[r2SCAN] Au4Sr2Ba2AsP3 (C2): average bond length from P to its 3 closest atoms = 2.456 Å, average bond length from As to its 3 closest atoms = 2.587 Å